r²SCAN gives LaCrAl5 (P4/mmm) a volume-normalized absorption cross section of a small nanosphere in water (400–700 nm) of 14 μm²/μm³ and a volume-normalized absorption cross section of a small nanosphere in water (700–1350 nm) of 3.6 μm²/μm³.
r²SCAN gives Zr4In2CN (P-3m1) a volume-normalized absorption cross section of a small nanosphere in water (400–700 nm) of 16 μm²/μm³ and a volume-normalized absorption cross section of a small nanosphere in water (700–1350 nm) of 4.7 μm²/μm³.
r²SCAN gives CuGeP2 (I-42d) a volume-normalized absorption cross section of a small nanosphere in water (400–700 nm) of 13 μm²/μm³ and a volume-normalized absorption cross section of a small nanosphere in water (700–1350 nm) of 16 μm²/μm³.
r²SCAN gives Y2Rh12Si7 (P-3) a volume-normalized absorption cross section of a small nanosphere in water (400–700 nm) of 16 μm²/μm³ and a volume-normalized absorption cross section of a small nanosphere in water (700–1350 nm) of 4.1 μm²/μm³.
r²SCAN predicts that Mg2TiRh5B2 (P4/mbm) has a volume-normalized absorption cross section of a small nanosphere in water (400–700 nm) of 12 μm²/μm³ and a volume-normalized absorption cross section of a small nanosphere in water (700–1350 nm) of 6.5 μm²/μm³.
r²SCAN gives Zr4PdAs (P4/mcc) a volume-normalized absorption cross section of a small nanosphere in water (400–700 nm) of 16 μm²/μm³ and a volume-normalized absorption cross section of a small nanosphere in water (700–1350 nm) of 4.7 μm²/μm³.
r²SCAN gives TiRh5 (Cmmm) a volume-normalized absorption cross section of a small nanosphere in water (400–700 nm) of 7.3 μm²/μm³ and a volume-normalized absorption cross section of a small nanosphere in water (700–1350 nm) of 2.4 μm²/μm³.
r²SCAN predicts that SrLaPt8B2 (P6/mmm) has a volume-normalized absorption cross section of a small nanosphere in water (400–700 nm) of 14 μm²/μm³ and a volume-normalized absorption cross section of a small nanosphere in water (700–1350 nm) of 3.9 μm²/μm³.
r²SCAN predicts that Mg3Pt3CuZn2 (P-62m) has a volume-normalized absorption cross section of a small nanosphere in water (400–700 nm) of 19 μm²/μm³ and a volume-normalized absorption cross section of a small nanosphere in water (700–1350 nm) of 5.3 μm²/μm³.
r²SCAN predicts that Ba2Ag5Ge3 (P-4m2) has a volume-normalized absorption cross section of a small nanosphere in water (400–700 nm) of 20 μm²/μm³ and a volume-normalized absorption cross section of a small nanosphere in water (700–1350 nm) of 6.1 μm²/μm³.
r²SCAN gives TiTaGaC (P6_3mc) a volume-normalized absorption cross section of a small nanosphere in water (400–700 nm) of 12 μm²/μm³ and a volume-normalized absorption cross section of a small nanosphere in water (700–1350 nm) of 5.0 μm²/μm³.
r²SCAN gives YbOs2Al10 (Cmcm) a volume-normalized absorption cross section of a small nanosphere in water (400–700 nm) of 9.0 μm²/μm³ and a volume-normalized absorption cross section of a small nanosphere in water (700–1350 nm) of 4.0 μm²/μm³.
r²SCAN gives La2BeSiN (P2_1/m) a volume-normalized absorption cross section of a small nanosphere in water (400–700 nm) of 17 μm²/μm³ and a volume-normalized absorption cross section of a small nanosphere in water (700–1350 nm) of 7.4 μm²/μm³.
r²SCAN gives CaRhGe (P4/nmm) a volume-normalized absorption cross section of a small nanosphere in water (400–700 nm) of 19 μm²/μm³ and a volume-normalized absorption cross section of a small nanosphere in water (700–1350 nm) of 7.0 μm²/μm³.
r²SCAN predicts that Ta4Cr3 (P6/mmm) has a volume-normalized absorption cross section of a small nanosphere in water (400–700 nm) of 9.2 μm²/μm³ and a volume-normalized absorption cross section of a small nanosphere in water (700–1350 nm) of 3.1 μm²/μm³.
r2SCAN+rVV10 predicts that La8As4Se3S (R-3m) has a volume-normalized absorption cross section of a small nanosphere in water (400–700 nm) of 9.1 μm²/μm³ and a volume-normalized absorption cross section of a small nanosphere in water (700–1350 nm) of 23 μm²/μm³.
r2SCAN+rVV10 gives LaI2 (I4/mmm) a volume-normalized absorption cross section of a small nanosphere in water (400–700 nm) of 7.6 μm²/μm³ and a volume-normalized absorption cross section of a small nanosphere in water (700–1350 nm) of 12 μm²/μm³.
r²SCAN gives Zr2NbSi2 (P4/mbm) a volume-normalized absorption cross section of a small nanosphere in water (400–700 nm) of 13 μm²/μm³ and a volume-normalized absorption cross section of a small nanosphere in water (700–1350 nm) of 5.4 μm²/μm³.
r²SCAN predicts that ZrNb2Al (Cmcm) has a volume-normalized absorption cross section of a small nanosphere in water (400–700 nm) of 15 μm²/μm³ and a volume-normalized absorption cross section of a small nanosphere in water (700–1350 nm) of 4.5 μm²/μm³.
r²SCAN gives YRh3Ge2 (P63/mmc) a volume-normalized absorption cross section of a small nanosphere in water (400–700 nm) of 16 μm²/μm³ and a volume-normalized absorption cross section of a small nanosphere in water (700–1350 nm) of 6.8 μm²/μm³.
r²SCAN predicts that Mg8In3Ga2 (Cmmm) has a volume-normalized absorption cross section of a small nanosphere in water (400–700 nm) of 8.7 μm²/μm³ and a volume-normalized absorption cross section of a small nanosphere in water (700–1350 nm) of 4.1 μm²/μm³.
r²SCAN predicts that Sc2CuSi (Amm2) has a volume-normalized absorption cross section of a small nanosphere in water (400–700 nm) of 22 μm²/μm³ and a volume-normalized absorption cross section of a small nanosphere in water (700–1350 nm) of 5.8 μm²/μm³.
r²SCAN gives AuZn7 (Fm-3m) a volume-normalized absorption cross section of a small nanosphere in water (400–700 nm) of 8.7 μm²/μm³ and a volume-normalized absorption cross section of a small nanosphere in water (700–1350 nm) of 0.77 μm²/μm³.
r²SCAN gives HfPt9Sn2 (P4/mmm) a volume-normalized absorption cross section of a small nanosphere in water (400–700 nm) of 8.8 μm²/μm³ and a volume-normalized absorption cross section of a small nanosphere in water (700–1350 nm) of 2.5 μm²/μm³.